DFT results

When PtReSe4 (P3m1) is calculated with PBEsol, the electronic density of states near the Fermi level (within about 0.2 eV) is 0.533 states/eV per atom, the degree of spin polarisation around EF is 77.29 % and the largest local magnetic moment (spin contribution) is 0.852 μB.

We ran PBEsol on trigonal AlInNSb (#156) and found that its electronic density of states near the Fermi level (within about 0.2 eV) is 0.241 states/eV per atom.